LAK run on monoclinic NaNiS₂ (C2/c, No. 15) (remark: doubtful: it includes the strain energy of another functional's geometry) finished: enthalpy of formation = -0.59 eV atom⁻¹
SCAN run on β-CoAl finished: average volume per atom = 11.2 Å3/atom
LAK run on rhombohedral WSe₂ (R3m, No. 160), using the WS₂ cell parameters finished: computed E_gap = 0.93 eV [expt.: unstrained WSe2 (2H, P63/mmc): band gap = 1.2 eV (bulk, indirect)]
PET-MAD-S 1.6 (machine-learned potential) run on tetragonal TeMoS₆ (P4/mmm, No. 123) finished: elastic modulus C11 = 66.42 GPa, elastic modulus C12 = 80.22 GPa, elastic modulus C13 = 12.89 GPa, elastic modulus C33 = 158.3 GPa, elastic modulus C44 = -4.73 GPa